When BaRhP [Cmce, no. 64] is calculated with DFT-r2SCAN, the reflectance (450 nm) is 36 %, the reflectance (550 nm) is 38 %, the reflectance (633 nm) is 47 % and the reflectance (650 nm) is 50 %.
When Hf3Ni12Sn [P4/mmm, no. 123] is calculated with DFT-r2SCAN, the reflectance (450 nm) is 54 %, the reflectance (550 nm) is 63 %, the reflectance (633 nm) is 62 % and the reflectance (650 nm) is 63 %.
When Sc6CoIn2 [P-62m, no. 189] is calculated with DFT-r2SCAN, the reflectance (450 nm) is 45 %, the reflectance (550 nm) is 43 %, the reflectance (633 nm) is 50 % and the reflectance (650 nm) is 50 %.
We ran DFT-r2SCAN on Pd5PbSi [P4/mmm, no. 123] and found that its reflectance (450 nm) is 57 %, its reflectance (550 nm) is 62 %, its reflectance (633 nm) is 63 % and its reflectance (650 nm) is 64 %.
When VW2Mo [P4/mmm, no. 123] is calculated with DFT-r2SCAN, the reflectance (450 nm) is 55 %, the reflectance (550 nm) is 54 %, the reflectance (633 nm) is 59 % and the reflectance (650 nm) is 59 %.
When Mg3Al4 [R-3m, no. 166] is calculated with DFT-r2SCAN, the reflectance (450 nm) is 86 %, the reflectance (550 nm) is 85 %, the reflectance (633 nm) is 83 % and the reflectance (650 nm) is 83 %.
When CoGe4 [P3_121, no. 152] is calculated with DFT-r2SCAN, the reflectance (450 nm) is 63 %, the reflectance (550 nm) is 63 %, the reflectance (633 nm) is 62 % and the reflectance (650 nm) is 62 %.
We ran DFT-r2SCAN on NbCuGa2 [P4/mmm, no. 123] and found that its reflectance (450 nm) is 47 %, its reflectance (550 nm) is 46 %, its reflectance (633 nm) is 45 % and its reflectance (650 nm) is 45 %.
We ran DFT-r2SCAN on Zr4AgZn3 [P4/mmm, no. 123] and found that its reflectance (450 nm) is 52 %, its reflectance (550 nm) is 54 %, its reflectance (633 nm) is 55 % and its reflectance (650 nm) is 55 %.
We ran DFT-r2SCAN on Ta2NbRu [P4/mmm, no. 123] and found that its reflectance (450 nm) is 63 %, its reflectance (550 nm) is 65 %, its reflectance (633 nm) is 64 % and its reflectance (650 nm) is 63 %.
We ran r2SCAN+rVV10 on AsTe [P-1] and found that its reflectance (450 nm) is 43 %, its reflectance (550 nm) is 40 %, its reflectance (633 nm) is 43 % and its reflectance (650 nm) is 43 %.
We ran r2SCAN+rVV10 on Pt2IrTe6 [C2/m, no. 12] and found that its reflectance (450 nm) is 45 %, its reflectance (550 nm) is 44 %, its reflectance (633 nm) is 45 % and its reflectance (650 nm) is 45 %.